Calculated properties

PBEsol predicts that Ga3In3P2Sb4 [Cm] ((001)-plane biaxial strain: -1.5%) has a lattice constant a of 7.305 Å, a lattice constant b of 12.75 Å, a lattice constant c of 7.532 Å, a density of 5.503 g/cm³, a mean distance to the nearest neighbour of 2.517 Å and a shortest distance from P to its first shell of neighbours of 2.411 Å. WC gives indium (In) [Im-3m] a density of states within about 0.2 eV of the Fermi level of 0.463 states/eV per atom and a mean Fermi velocity of 14.95 10⁵ m/s. r²SCAN gives Hf2ZrMoN2 [Amm2] (same cell size and shape as Hf2TiMoN2) a density of states within about 0.2 eV of the Fermi level of 0.435 states/eV per atom. PBEsol predicts that Zn2Hg2SeTe3 [Cm] (remark: doubtful: it relaxed to a cell whose proportions differ from the given one's by over 8%) has a volume of 29.7 Å³/atom. PBEsol gives TiMoInC [P6_3mc] a bulk modulus of 167 GPa. PBEsol predicts that Cs3RhF6 [C2/m] (remark: doubtful) has an electron effective mass of 2.13 m_e. r²SCAN predicts that MgY3Al2 [P4/mmm] has a bulk modulus of 58 GPa. PET-OMat-S (machine-learned potential) predicts that WCoPt6 [Fmmm] has a volume of 15.1 Å³/atom. LDA predicts that C10H15N3O8 [P1] (remark: doubtful) has a hole mass (harmonic mean over directions) of 3.247 m_e. GAM gives C6H8N2O2 [P2_1/c] a computed band gap of 2.29 eV. HSE06 gives Na4GaCl5 [C2/m] a shortest distance from Cl to its first shell of neighbours of 2.805 Å and a longest distance from Cl to its first shell of neighbours of 2.997 Å. PBEsol+DMFT gives NbZn2Co [P4/mmm] a largest lasting moment of a d shell in the paramagnet of 0.318 μB, a largest instantaneous moment of a d shell of 1.782 μB and a mass enhancement of the quasiparticles of 1.350. Experiment gives Ga2O3 (β, C2/m) a smallest direct gap of 4.9 eV (ARPES). PBEsol gives gallia (Ga2O3) [Pbca] a computed smallest direct gap of 2.595 eV. HSE12 gives ScAgZnAl [F-43m] (on the lattice of ScCuZnAl) a computed band gap of 0.00 eV. SCAN predicts that AlCo3 [Pm-3m] (-1.5% biaxial strain in the (001) plane) has a volume of 11.4 Å³/atom. r²SCAN gives SrGaSiH [P3m1] (remark: without LO-TO splitting) a highest zone-center phonon of 1173 cm-1.